First-principles data

LaSiBO5 stillwellite (10-10) in P31, outermost layer O (out of LaSiO), subsurface O, LaSi and O, from the bulk band edges by HSE06 hybrid DFT → E_vac − E_CBM 1.18 eV